First-principles data

PBEsol ΔSCF on r2SCAN+rVV10 geometries predicts that a surface Mo atom (bonded to O and 10 Mo, and to C and Ru of the adsorbate; 1.2 Å below the adsorbate-free surface's top heavy atom; one of 2 alike) beside reacted tricarbonyl(1,3-cyclohexadiene)ruthenium (split into C8H8O2Ru (on Mo and O) and CO (on Mo)) on Mo(110), with half a layer of O in threefold hollows (2×1) (coverage 0.89 per nm²) (remark: its lab check passed, but had no case like this; other products may be lower) has a core-level Mo 3d5/2 binding energy (from the Fermi level, calibrated to one measured line) of 227.80 eV and a core-level Mo 3d5/2 binding-energy shift (relative to the substrate's own line) of -0.09 eV.